{"formula": "MgHgZnS3", "sg": "Imm2", "xc": "PBEsol", "conduction-band effective mass [mₑ]": 0.14}
{"formula": "Mg2IrCuO6", "sg": "R3", "case": "Cd substituting for Cu, 1 in 4", "xc": "PBEsol+DMFT", "largest local d moment surviving at long times in the paramagnet [μB]": 0.261, "largest instantaneous d-shell magnetic moment [μB]": 0.930}
{"formula": "Cd2Zn2S3Se", "sg": "#38", "case": "neutral zinc vacancy, supercell size: 32 atoms, reference: pure elements", "xc": "SevenNet-0 (machine-learned potential)", "formation energy E_f [eV]": 2.99}
{"formula": "CdAlInO4", "sg": "#74", "xc": "r2SCAN", "Debye characteristic temperature from elastic data [K]": 458.4}
{"formula": "(11-20)-oriented KAgF6 surface", "sg": "#166", "case": "11.5-Å-thick slab", "xc": "LDA", "computed band-gap energy [eV]": 0.89}
{"formula": "(110)-oriented Fe3Pt2Ni5 surface", "sg": "#123", "case": "7.3-Å-thick slab", "xc": "PBEsol", "electron work function [eV]": 4.97}
{"formula": "(110)-oriented NiAgAl2 surface", "sg": "#123", "case": "6.1-Å-thick slab", "xc": "HSE06", "remark": "doubtful", "DOS near E_F (about ±0.2 eV) [states/eV per atom]": 0.155}
{"formula": "1T-calcium iodide", "case": "2D form, layer count 2", "xc": "MGGAC", "valence band maximum below the vacuum level [eV]": 7.47}
{"formula": "Cu2SiS3", "sg": "#44", "xc": "PBEsol", "softest optical mode frequency at q = 0 (negative if unstable) [cm⁻¹]": 69.54}
{"formula": "HfSnPtSe6", "sg": "#146", "case": "2D form, 1 layer thick", "xc": "r²SCAN+D3(BJ)", "mean distance to the closest neighbouring atom [Å]": 2.568, "distance between the outermost atomic planes [Å]": 3.042, "lattice parameter a [Å]": 6.466}
{"formula": "Ga5Al2As6Sb", "sg": "#8", "case": "neutral gallium-on-aluminum antisite (next to 4 As), 42-atom simulation cell", "xc": "HSE12", "computed max. energy gap near E_F [eV]": 0.900, "computed energy gap between occupied and unoccupied states [eV]": 0.900}
{"formula": "CaPt2Ga2", "case": "(100) film, about 8 Å thick (on the ordered crystal's own axes), with Sr for the outermost Ca", "xc": "r2SCAN", "remark": "doubtful", "DOS near E_F (about ±0.2 eV) [states/eV per atom]": 0.435}
{"formula": "TiZnIn2", "sg": "#123", "case": "cadmium substituting for zinc, substitution level 1/8", "xc": "HSE06", "DOS near E_F (about ±0.4 eV) [states/eV per atom]": 0.289}
{"formula": "MgAs2O6", "sg": "P-31m", "case": "(11-20) surface, 7.2 Å film", "xc": "HSE06", "mean distance to the closest neighbouring atom [Å]": 1.794, "vertical distance between the film's topmost and bottommost nuclei [Å]": 6.589, "minimum nearest-neighbour distance [Å]": 1.670}
{"formula": "(110)-oriented HfZr2Cu surface", "sg": "#123", "case": "8.9-Å-thick slab", "xc": "HISS", "electron work function [eV]": 3.91}
{"formula": "Ti3VN4", "sg": "#65", "case": "manganese substituting for vanadium, substitution level 1/4", "xc": "PBEsol", "DOS near E_F (about ±0.4 eV) [states/eV per atom]": 0.508, "spin polarisation near the Fermi level [%]": 5.16, "cell spin magnetic moment [μB]": 2.38, "largest local magnetic moment (spin contribution) [μB]": 1.583}
{"formula": "Ba3LaO4", "sg": "#2", "case": "chlorine substituting for oxygen (next to 4 Ba and 2 La), substitution level 1/16", "xc": "WC", "DOS near E_F (about ±0.4 eV) [states/eV per atom]": 0.259}
{"formula": "WVS3Se", "sg": "#44", "case": "arsenic substituting for sulfur (site 2 of 3), substitution level 1/12", "xc": "r²SCAN+D3(BJ)", "lattice parameter a [Å]": 3.209, "cell length b [Å]": 24.97, "lattice parameter c [Å]": 5.525, "average distance from the dopant site to its 3 nearest neighbors [Å]": 2.544, "ΔV_atom/V_atom [%]": 0.239}
{"formula": "ScPdAuZn", "sg": "F-43m", "case": "(110) surface, 11.3 Å film", "xc": "r²SCAN+D3(BJ)", "remark": "doubtful: the k-mesh, or the interpolation on it, may be too coarse", "DOS near E_F (about ±0.2 eV) [states/eV per atom]": 0.559}
{"formula": "GaS (gallium(II) sulfide)", "sg": "#166", "case": "titanium substituting for gallium, dopant: Ti, 12.5%", "xc": "r²SCAN+D3(BJ)", "lattice parameter a [Å]": 3.617, "lattice parameter c [Å]": 23.11, "average distance from the dopant site to its 4 nearest neighbors [Å]": 2.395, "ΔV_atom/V_atom [%]": 1.075}
{"formula": "In2Ga8P5Sb5", "sg": "#8", "case": "neutral phosphorus-on-indium antisite (next to 2 P and 2 Sb), 40-atom simulation cell", "xc": "HSE06", "computed max. energy gap near E_F [eV]": 0.272, "computed energy gap between occupied and unoccupied states [eV]": 0.272}
{"formula": "Rb2ReCl6", "sg": "Fm-3m", "case": "(111) surface, 5.7 Å film", "xc": "HSEsol", "remark": "not the ground state", "valence band maximum below the vacuum level [eV]": 6.54}
{"formula": "Ba2LaNbO6", "sg": "#12", "case": "lead substituting for niobium, substitution level 1/4", "xc": "r2SCAN", "cell spin magnetic moment [μB]": 1, "largest local magnetic moment (spin contribution) [μB]": 0.146}
{"formula": "LiCuIn2S4", "sg": "#82", "case": "neutral indium-on-copper antisite, supercell size: 40 atoms, reference: pure elements", "xc": "SevenNet-0+D3(BJ) (machine-learned potential)", "formation energy E_f [eV]": 0.39}
{"formula": "Y5Ir4In", "sg": "#123", "case": "neutral iridium vacancy (13-fold site), 40-atom simulation cell", "xc": "r²SCAN+SOC", "DOS near E_F (about ±0.4 eV) [states/eV per atom]": 0.470}
{"formula": "In2GaP2As", "sg": "#164", "case": "neutral indium-on-phosphorus antisite, 24-atom simulation cell", "xc": "optB88-vdW", "DOS near E_F (about ±0.4 eV) [states/eV per atom]": 0.384}
{"formula": "(010)-oriented NbPtSi surface", "sg": "#62", "case": "3.8-Å-thick slab", "xc": "HISS", "DOS near E_F (about ±0.2 eV) [states/eV per atom]": 0.450}
{"formula": "As3Se2", "sg": "R-3m", "case": "neutral Se vacancy, 35-atom cell", "xc": "HSE06+D3(BJ)", "DOS near E_F (about ±0.4 eV) [states/eV per atom]": 0.297}
{"formula": "(11-20)-oriented MgTi2C surface", "sg": "#160", "case": "9.2-Å-thick slab", "xc": "LDA", "DOS near E_F (about ±0.2 eV) [states/eV per atom]": 0.824}
{"formula": "Mn2PAs", "sg": "Pmn21", "xc": "MACE-MPA-0 (machine-learned potential)", "volume per atom [Å3/atom]": 12.9}
{"formula": "CoAuCuSn3", "sg": "P-3m1", "case": "(10-10) surface, 3.5 Å film", "xc": "r2SCAN", "surface formation energy [J/m^2]": 0.88}
{"formula": "MgNi2Cu3", "sg": "#191", "case": "zinc substituting for magnesium, substitution level 1/6", "xc": "r2SCAN", "substitution energy [eV]": 0.60}